Calculated properties

Formula & Space group & Method & Crystal density [g/cm^3] & Energy relative to the most stable decomposition products [meV/atom] & Cohesive energy [eV per atom] \\
\hline
TiGeNbTe4 & P1 & r²SCAN+rVV10 & 6.51 & 40 & 4.27 \\